AlGaAs2 in Cm by PET-MAD-S 1.6+D3(BJ) (machine-learned potential) → energy relative to the Cm order -1.121 meV/atom